DFT results

ZrZn4Sb2As2 (P4/mmm) | DFT-PBE | near-Fermi-level density of states (DOS, window half-width ≈ 0.4 eV): 0.270 states/eV per atom
ordered Rb0.5Na0.5LiO (Pmn2_1), (100) slab, 5.2 Å slab | HSE06@PBE | CBM depth below vacuum: 1.2 eV
chalcopyrite silver gallium diselenide, (110) slab, 8.4 Å slab | DFT-PBE (remark: doubtful: it includes the strain energy of another functional's geometry) | γ_surf: 0.2 J/m2
β-RuP4 (P-1), neutral P vacancy (site 1 of 6), 30-atom cell | DFT-r2SCAN | theoretical energy of the lowest unoccupied state relative to the highest occupied state: 0.000 eV